Computed values

We ran harmonic transition-state theory on optB88-vdW//rev-vdW-DF2 on the reaction Mo((CH3)3CN)(N(CH3)2)* → Mo(N(CH3)2)* + (CH3)3CN* on Si-terminated hexagonal MoSi2(10-11) (remark: the same calculation in rev-vdW-DF2 missed its lab check on barriers; the saddle has no imaginary mode on a rigid slab) and found that its log10 of the forward rate constant in s⁻¹ at 200 °C is 12.3, its log10 of the forward rate constant in s⁻¹ at 300 °C is 12.7, its log10 of the forward rate constant in s⁻¹ at 400 °C is 13.0 and its log10(k_rev/s⁻¹) at 300 °C, per site at unit coverages is 7.2.
When the reaction CH3N(CH2)CH3* → CH3N(CH)CH3* + H* on Al/Rh-terminated RhAl(110) is calculated with harmonic transition-state theory on optB88-vdW//rev-vdW-DF2 (remark: the same calculation in rev-vdW-DF2 missed its lab check on barriers), the log10 of the forward rate constant in s⁻¹ at 200 °C is 5.8, the log10 of the forward rate constant in s⁻¹ at 300 °C is 7.1, the log10 of the forward rate constant in s⁻¹ at 400 °C is 8.0 and the log10(k_rev/s⁻¹) at 300 °C, per site at unit coverages is 6.5.
We ran harmonic transition-state theory on rev-vdW-DF2 on cyclo[C(C(CH)(CH2))CCHC(CH3)CHCH]* + O* → cyclo[C(C(CH)(CH2))CCHC(CH2)CHCH]* + OH* on Ru(10-15) (remark: this method missed its lab check on barriers) and found that its log10 of the site-normalized forward rate constant in s⁻¹ at unit coverages, 200 °C is -3.2, its log10 of the site-normalized forward rate constant in s⁻¹ at unit coverages, 300 °C is -0.3, its log10 of the site-normalized forward rate constant in s⁻¹ at unit coverages, 400 °C is 1.7 and its log10(k_rev/s⁻¹) at 300 °C, per site at unit coverages is -0.8.
When the loss of one H atom from adsorbed CH2NH2 to the Ni(111) surface, leaving CH2NH* and H* is calculated with harmonic transition-state theory on r2SCAN+rVV10//rev-vdW-DF2 (remark: the same calculation in rev-vdW-DF2 missed its lab check on barriers), the log10 of the forward rate constant in s⁻¹ at 200 °C is 3.9, the log10 of the forward rate constant in s⁻¹ at 300 °C is 5.6, the log10 of the forward rate constant in s⁻¹ at 400 °C is 6.8 and the log10(k_rev/s⁻¹) at 300 °C, per site at unit coverages is 2.8.